Simulation summary

Compound; Case; Theory; Co-N distance in the transition state (breaking bond) [Å]; N-H distance in the transition state (forming bond) [Å]; Magnitude of the transition state's imaginary frequency (rigid slab) [cm-1]; Net Bader charge on the adsorbate in the transition state [e]; Zero-point correction to the forward barrier [eV]
reaction Co(iPr-amd)* + H* → Co* + HiPr-amd* on Co/Si-terminated CoSi2(110); HiPr-amd: N,N'-diisopropylacetamidine, iPr-amd: N,N'-diisopropylacetamidinate; rev-vdW-DF2; 2.07; 1.41; 1070; -0.41; -0.07